Simulation summary

1. monoclinic HfO2(001) on amorphous SiO2, added Hf atom (bonded to 6 O at 1.98 to 2.22 Å; 1.1 Å into the amorphous SiO2 from the interface) at interstitial Hf (charge 0; 1.1 Å into the amorphous SiO2 from the interface) in a stack: HSE06 ΔSCF (remark: atoms' shifts narrowly missed their lab check; one small model of the interface; includes a wider rearrangement of the stack; atoms move off their sites; the frozen core made Hf's shifts 21% too large in test molecules; includes this model's interface dipole) Hf 4f core-electron binding energy (CEBE) minus its mean inside the monoclinic HfO2 without the defect 0.12 eV